surface reaction Hf(NH₂)F₃(ads) → Hf(HF)(NH)F₂(ads) on HfN(100) with Hf/N termination / r²SCAN+rVV10//rev-vdW-DF2 (remark: this method puts whole depositions too far uphill) / reaction energy (each species adsorbed separately): 2.70 eV
the reaction Ir(cyclo[C(CH2CH2)CHCHCHCH])* → Ir* + cyclo[C(CH2CH2)CHCHCHCH]* on Ir(100) / RPBE//rev-vdW-DF2 (remark: this method puts whole depositions too far uphill; an adsorbate's ring lies on the surface, and has nearly left its metal) / reaction energy (each species adsorbed separately): 0.09 eV
surface reaction SiH₄(ads) → SiH₃(ads) + H(ads) on Ni/Si-terminated NiSi(111) initially covered with PF₃ at 2.6 per nm², simulation cell of 1.16 nm² in the surface plane / optB88-vdW//rev-vdW-DF2 (remark: not checked against measurements) / reaction energy (each species adsorbed separately): -1.31 eV
non-crystalline InGaZnO₄, reaction In-O + H2 → In-H + H-O of one molecule with one In-O bond, at one typical 2.26 Å bond of the attacked InO6 unit, leaving-group O attached to 2 Zn and 2 In, its other bonds at 90°, 99° and 132° to this one / rev-vdW-DF2 on r²SCAN+rVV10 geometries (remark: the same calculation in r2SCAN+rVV10 missed its lab check on reaction energies; a learned potential made the glass; other bonds change too; the search is unsure in glasses with a metal; reducing the cations instead may be far more favourable) / reaction energy (from the free gas and the empty glass, negative if favourable): 1.28 eV
hydroxylated (0001) surface of α-quartz SiO₂ with 9.7 geminal silanol groups nm⁻², etch step (*O)2Si(OH)2 + HCl(g) + H2O(g) → (*O)2SiCl(OH) + H2O(g) + H2O(g) (HCl replacing OH, with H2O as the proton's relay), lateral cell area of 1.44 nm² / r²SCAN+rVV10 (remark: not checked against measurements) / reaction energy (from the separated reactants to the separated products): 0.48 eV / reaction energy (from the separated reactants to the adsorbed products, before desorption): -0.31 eV / desorption energy of both gaseous products: 0.80 eV
the reaction Hf(CH2)(CH3)Cp2* → Hf(CH3)Cp2* + CH2* on Si-terminated HfSi(210) (axes b < c < a) / rev-vdW-DF2 (remark: this method puts whole depositions too far uphill) / reaction energy (each species adsorbed separately): -0.09 eV
otherwise clean A-face InP(111) in the 2×2 reconstruction, reaction H2(g) + Cl* → H* + HCl(g) (exchange with a surface group; the molecule's H atom bonds to the surface group's Cl atom, and the rest of the molecule stays on the surface) at a surface In atom, neighbouring P atom carrying H, lateral cell area 1.80 nm² / rev-vdW-DF2//r²SCAN+rVV10 (remark: not checked against measurements) / reaction energy (from the separated reactants to the separated products): 1.27 eV
cleavage of SiH₄* into SiH₃* and H* on the (100) face of Co/Si-terminated CoSi predosed with 3.2 Me-amd per square nanometre, 1.56 nm² cell, Me-amd: N,N'-dimethylacetamidinate / RPBE//rev-vdW-DF2 (remark: not checked against measurements; it may split as it lands; the layer rearranges into a lower form than its reference; the layer has a lower arrangement that the search missed) / reaction energy (each species adsorbed separately): -0.23 eV
reaction AlH(CH₃)₂Cl* + NiCl* → AlH(CH₃)Cl* + Ni(CH₃)Cl* on the Al-terminated Ni₂Al₃(101̄1) surface / r²SCAN+rVV10//rev-vdW-DF2 (remark: this method puts whole depositions too far uphill) / reaction energy (each species adsorbed separately): -0.24 eV
dissociation of adsorbed CH₃CH₂CH₂ into CH₃CH₂CH* and H* on Al-terminated ZrAl₃(110) (D0₂₃ structure) / r²SCAN+rVV10//rev-vdW-DF2 (remark: not checked against measurements) / reaction energy (each species adsorbed separately): -0.16 eV
reaction SiF₃CH₃* → CH₃* + SiF₃* on Mo/Si-terminated tetragonal MoSi₂(110) / r²SCAN+rVV10//rev-vdW-DF2 (remark: not checked against measurements) / reaction energy (each species adsorbed separately): -0.08 eV
N₂H₄(ads) → NH₂NH(ads) + H(ads) on Rh(211) at a CH₂CHCH₂ precoverage of 2.8 nm⁻², simulation cell of 1.07 nm² in the surface plane / RPBE//rev-vdW-DF2 (remark: not checked against measurements; the layer rearranges into a higher form than its reference, and a lower one may exist) / reaction energy (each species adsorbed separately): -0.01 eV